NiGa (space group P6/mmm) was studied in r2SCAN+rVV10, where its crystallographic density D$_x$ equals 7.76 g/cm^3, its energy of cohesion equals 4.37 eV per atom and its density of states at the Fermi level equals 0.361 per eV per atom.

Within DFT (r2SCAN), ZnPd$_2$AuO$_6$ (space group Cmmm) is found to have a crystallographic density D$_x$ of 8.31 g/cm^3, a decomposition energy ΔE$_d$ (compound minus competing phases) of 28 meV atom⁻¹, an energy of cohesion of 3.65 eV per atom and a density of states at the Fermi level of 0.25 per eV per atom.

Sr$_2$Mg$_7$As$_6$ (space group R$\bar{3}$) was studied in r2SCAN+rVV10, where its crystallographic density D$_x$ equals 3.72 g/cm^3, its decomposition energy ΔE$_d$ (compound minus competing phases) equals 31 meV atom⁻¹ and its energy of cohesion equals 3.33 eV per atom.

Hg$_3$TiTcO$_3$F$_7$ (space group Pc) was studied in DFT (r2SCAN), where its crystallographic density D$_x$ equals 6.02 g/cm^3, its decomposition energy ΔE$_d$ (compound minus competing phases) equals 33 meV atom⁻¹ and its energy of cohesion equals 3.94 eV per atom.

As measured, CuTe (Pmmn) has a density of 7.09 g/cm³ (orthorhombic, 298 K). Within DFT (PBEsol), vulcanite (cupric telluride) is found to have a crystallographic density D$_x$ of 7.21 g/cm^3 and a density of states at the Fermi level of 0.36 per eV per atom.

Hg2CdS2Br2 (space group I212121) was studied in r2SCAN+rVV10, where its crystallographic density D$_x$ equals 6.28 g/cm^3, its decomposition energy ΔE$_d$ (compound minus competing phases) equals 16 meV atom⁻¹ and its energy of cohesion equals 2.28 eV per atom.

Na$_2$GeTeO$_6$ (space group P$\bar{3}$1c) was studied in DFT (r2SCAN), where its crystallographic density D$_x$ equals 4.75 g/cm^3, its decomposition energy ΔE$_d$ (compound minus competing phases) equals -47 meV atom⁻¹ and its energy of cohesion equals 4.22 eV per atom.

Within r2SCAN+rVV10, Sr$_3$As$_{14}$ (space group P2$_1$/c) is found to have a crystallographic density D$_x$ of 4.92 g/cm^3, a decomposition energy ΔE$_d$ (compound minus competing phases) of 24 meV atom⁻¹ and an energy of cohesion of 3.37 eV per atom.